First-principles data

An O atom (bonded to 4 In; 3.49 Å from the defect) at interstitial H (charge -1; as a hydroxyl; nearest metals In at 2.8 Å, In at 2.9 Å, Ga at 2.9 Å, In at 3.0 Å and In at 3.1 Å) in amorphous In-Ga oxide (In:Ga = 2:1) was studied in HSE06 on r2SCAN geometries (remark: such values missed their lab check; a learned potential made the glass; metals trap two of the electrons, and in HSE06 such forms are almost never as stable as charge +1; includes a lasting rearrangement of the glass; the sign means little, as η is near 1), where its quadrupole coupling C_Q of ¹⁷O equals -1.83 MHz. Ir on Zr's site in monoclinic ZrO2 (P21/c) (net spin 1 μB at charge -4 and 0 μB at charge -5) was studied in DD-r2SCAN (remark: it has rearranged away from the named sites; one charge is never the lowest (negative U); such values missed their lab check), where its relaxation energy (charge -4, from the geometry of charge -5) equals 1.07 eV, its Huang Rhys factor (charge -4, from the geometry of charge -5) equals 36, its effective phonon energy (charge -4, along the -4/-5 configuration coordinate) equals 24 meV, its relaxation energy (charge -5, from the geometry of charge -4) equals 1.03 eV, its Huang Rhys factor (charge -5, from the geometry of charge -4) equals 35 and its effective phonon energy (charge -5, along the -4/-5 configuration coordinate) equals 24 meV. Within ωB97M-V//r2SCAN+rVV10, the reaction Cu* + Cl* + 2 SMe2(g) → Cu vacancy + CuCl(SMe2)2(g) at a top Cu atom (originally bonded to 3 Cl) on CuCl(110) (1.60 nm² cell) (remark: not checked against measurements; the whole slab distorted, so it may not be the real surface) is found to have an overall reaction energy per atom removed of 0.50 eV. the reaction Al(N(CH3)2)3* → Al(N(CH3)2)2* + N(CH3)2* on Al-terminated RuAl(100) precovered with 5.0 Cl per nm² (1.61 nm² cell) was studied in rev-vdW-DF2 (remark: this method missed its lab check on clean surfaces' barriers; the layer rearranges into a higher form than its reference, and a lower one may exist; any barrier to entering the layer is left out), where its energy of the transition state relative to the gas-phase reactant equals -1.94 eV. Within r2SCAN, Sb on N's site in Mo2N (I41/amd) (remark: not checked against measurements; the host's order may not be its lowest; the perfect host can distort, which makes this less sure; the ideal crystal is unstable in this method) is found to have a solution energy (against bulk Sb and N2) of 8.31 eV. A gold dopant on a gallium site in β-gallium sesquioxide (charge -1, spin 1/2, on the Ga site with 6 O at a mean 2.00 Å, about C1 symmetry, nucleus: Ga with 6 O at 1.94 to 2.10 Å, 3.16 Å from the atom with the most spin) was studied in r2SCAN on HSE06 geometries, where its quadrupole coupling eQVzz/h of ⁶⁹Ga equals 13.5 MHz and its net spin on the atom (in its Voronoi cell) equals -0.001 electrons. Within HSE06, the fluorine–yttrium complex (F_O–Y_Hf) in HfZrO4 (hafnium zirconate) (Pc) (polar orthorhombic phase, Hf and Zr in alternate (001) planes, charge -1, spin 1/2, on the O site with 1 Hf and 2 Zr at a mean 2.11 Å, about C1 symmetry, nucleus: Zr with 7 O at 2.07 to 2.21 Å, 3.31 Å from the atom with the most spin) (remark: hardly checked against measurements for such a metal; this charge is never the stable one; much of the isotropic part may be the PAW potential's error; the isotropic part is numerically unsure by about 3 MHz; the orbital term is left out, and may be large; the isotropic part lacks core polarization) is found to have an isotropic ⁹¹Zr hyperfine coupling a of 18.5 MHz. Within r2SCAN, zinc-doped SiGe (F-43m) with a dopant concentration of 3.7×10²⁰ atoms/cm³ (1.56% of the silicon replaced) (ordered alloy, periodic array of neutral dopants, at the undoped r2SCAN lattice, no spin-orbit coupling) (remark: not checked against measurements) is found to have a Fermi level below the valence band edge (undoped host with as many holes in rigid bands) of 0.296 eV and a density of states at the Fermi level (undoped host with as many holes in rigid bands) of 4e+21 per eV per cm³. Within r2SCAN, the hydrogen–hydrogen complex (H_i–H_i) in CuAu-type InGaAs2 (In and Ga in alternate (001) planes (the real alloy is mostly random), charge 0, Cs symmetry, local vibrational mode: the 2nd highest of 4, mainly a rattling of the whole H2 molecule) (remark: less sure, as it changed much with one k-point) is found to have a harmonic wavenumber of 623 cm-1 and a harmonic wavenumber (D in place of H at both of the defect's H) of 444 cm-1. Within ωB97X-D3(BJ), the product complex of the vapor-phase ligand redistribution WCl5 + Al(C2H5)3 → W(C2H5)Cl4 + Al(C2H5)2Cl (doublet) is found to have an entropy at 298 K and 1 bar relative to the separated reactants of -195.0 J/(mol K), a W-H distance (additional bond between the two reactants) of 2.34 Å, a W-H Mayer bond order (additional bond between the two reactants) of 0.13, a Cl-Al distance (additional bond between the two reactants) of 2.31 Å, a Cl-Al Mayer bond order (additional bond between the two reactants) of 0.60 and a total Hirshfeld charge on the first reactant's atoms of 0.00 e. the oxidation of the Si–Ge bond in SiH(GeH3)(OH)-GeH3 (a cluster model of SiGe) by aqueous H2O2 in the presence of HCl (3 further explicit waters, etchant at 1 mol/L, its parts already together, multistep oxidation) was studied in r2SCAN-D4/SMD//B3LYP-D4 (remark: this method missed its lab check; ωB97M-V's barriers for Ge and SiGe are far above those from measured etch rates), where its Gibbs energy barrier at 25 °C (largest rise from the reactants or any minimum reached first) equals 53.8 kJ/mol and its log10 of the Eyring rate per bond in s⁻¹ (25 °C, 1 mol/L of preassociated etchant) equals 3.4. oxygen vacancy in amorphous In–Zn–O (In:Zn = 1:1) (162-atom sample no. 6) was studied in HISS (remark: a learned potential made the glass; not checked against measurements), where its transition level below conduction band (+2/0, between each charge's most stable site) equals -0.03 eV. Within HSE06, interstitial Si near the interface of Si4O5N2 on Si(001) (1.6 Å into the Si from interface 1, bonded to 1 N + 1 O + 1 Si at charge +2, bonded to 2 Si at charge -1, Fermi level at the VBM of Si, against Si) (remark: one site in one model; the defect moves or rebonds away from this site; not checked against measurements) is found to have a formation energy (charge +1) of 2.87 eV and a formation energy (charge 0) of 2.01 eV. A free-standing (10-11) nanofilm (thickness 2.95 nm) of Re (rhenium) (P63/mmc) (28 atomic layers, both faces Re-terminated and cut 0.35 Å above the next layer, 300 K, current along [11-2-3]) was studied in r2SCAN (remark: not checked against measurements), where its ballistic conductance per width equals 26.0 G₀/nm, its ballistic conductance per cross-sectional area equals 0.684 ×10¹⁵ S/m², its ratio to the bulk's ballistic conductance per area equals 0.490 and its ratio to the bulk's conductivity (at the same constant relaxation time) equals 0.263. Within ωB97M-V/C-PCM//B3LYP-D4, the wet-etch step cleaving the Ge-H bond of Ge(SiH3)3-H (SiGe cluster model) with OH⁻ and N(CH3)4⁺ in water (3 further explicit waters, etchant at 1 mol/L, its parts already together, direct path with no adduct) (remark: this method missed its lab check) is found to have a Gibbs energy of the reactant complex relative to the separated reactants (25 °C) of 42.4 kJ/mol, a Gibbs energy of the intermediate relative to the separated reactants (with the bond broken and a new group on the center, 25 °C) of 113.9 kJ/mol and a Gibbs energy of the product complex relative to the separated reactants (25 °C) of 19.8 kJ/mol. A surface Al atom (bonded to 3 N, and to 2 F of the adsorbate; 1.6 Å below the adsorbate-free surface's top heavy atom) beside reacted WF6 (turned into F6OW (with O from the slab, on Al)) on AlN(10-10), with one OH on each top Al and one H on each top N (coverage 1.08 per nm²) was studied in r2SCAN+rVV10 (remark: the surface is metastable, as it has a lower form; other products may be lower), where its shortest bond length Al-N equals 1.89 Å, its longest bond length Al-N equals 1.95 Å, its shortest bond length Al-F (to the adsorbate) equals 1.79 Å and its longest bond length Al-F (to the adsorbate) equals 1.98 Å. Within RPBE, θ-TaN(0001) with a full layer of NH in the next N sites and adsorbed NO (coverage 1.12 per nm², intact) (remark: an idealized termination; a bond of the surface opens) is found to have a shortest bond from adsorbate N to surface N of 1.35 Å. the gas-phase dissociative electron attachment e⁻ + AsH2(hmds) → AsH(hmds)⁻ + H (hmds: bis(trimethylsilyl)amido) was studied in ωB97M-V//ωB97X-D3(BJ) (remark: not checked against measurements), where its thermochemical threshold energy at 0 K equals 1.50 eV. Within HSE06, the germanium–hydrogen complex (Ge_Si–H_i) in α-quartz silicon(IV) oxide (P3221) (net spin 1 μB at charge 0 and 0 μB at charge -1) (remark: it has rearranged away from the named sites; one charge is never the lowest (negative U); such barriers missed their lab check, and real ones can be far lower) is found to have a classical capture barrier from the configuration-coordinate curves (electron capture at charge 0) of 0.69 eV, a Marcus capture barrier (electron capture at charge 0) of 0.36 eV and a Marcus capture barrier (hole capture at charge -1) of 1.16 eV. The phosphorus–vacancy complex (P_N–V_N) in wurtzite gallium mononitride (net spin 0 μB at charge +1 and 1 μB at charge 0, in a metastable form at charge +1) was studied in HISS (remark: this method missed its lab check), where its transition level above valence band (+1/0) equals 3.18 eV and its transition level below conduction band (+1/0) equals 0.88 eV. Within HISS, an O vacancy with added H near the interface of amorphous ZrO2 on amorphous Al2O3 (0.9 Å into the amorphous Al2O3 from interface 1) (remark: one site in one model; the glass itself may hold the carrier; a nearby site is lower; a lower state of another sort isn't counted; the same calculation in HSE06 missed its lab check) is found to have a transition level above valence band of amorphous ZrO2 (+1/0) of 5.32 eV. one H atom on free-standing graphene with a V2 defect (at its deepest site) was studied in RPBE-D3(0) on r2SCAN+rVV10 geometries (remark: bonds of the sheet break open), where its net spin moment equals 1 μB. diffusion of the pair of substitutional Sb and a vacancy on Si sites along the (112)[1-10] symmetric tilt grain boundary in C11b MoSi2 was studied in PBEsol (remark: not checked against measurements), where its segregation energy from the same defect in bulk MoSi2 (negative if bound) equals -3.23 eV. A Si atom (bonded to 1 F at 1.60 Å, 1 O at 1.65 Å and 2 Si at 2.31 to 2.33 Å; bonded to the added F; 0.8 Å into the Si from the interface) at a Si dangling bond (backed by two Si and one O) with added F (charge 0; 0.2 Å into the Si from the interface) in a stack of Si(001)–Al2O3 interface was studied in PBEsol ΔSCF on HSE06 geometries (remark: atoms' shifts narrowly missed their lab check; one small model of the interface; the frozen core made Si's shifts 12% too large in test molecules), where its core-level Si 2p binding-energy shift (relative to the same atom without the defect) equals 0.92 eV, its initial-state part of the Si 2p shift (relative to the same atom without the defect) equals 0.77 eV and its final-state (screening) part of the Si 2p shift (relative to the same atom without the defect) equals 0.15 eV.